Simulation summary

r²SCAN run on monoclinic BiSrLiS3 (space group #11) finished: enthalpy of formation = -1.35 eV atom⁻¹
r2SCAN+rVV10 run on monoclinic YLi3Br6 (space group #15) finished: enthalpy of formation = -1.89 eV atom⁻¹